Simulation summary

amorphous InGaZnO4 (cooled at 3 K/ps), O atom (bonded to 2 Ga and 1 Zn; 2.78 Å from the defect) at an O vacancy holding one H (charge +1; as H on metal; the missing O was bonded to 2 Ga and 2 Zn; nearest metals Zn at 1.6 Å, Zn at 2.2 Å, Ga at 2.3 Å, Ga at 2.6 Å and Ga at 3.5 Å) | LAK on r²SCAN geometries (remark: such values missed their lab check; a learned potential made the glass) | C_Q(¹⁷O): 4.51 MHz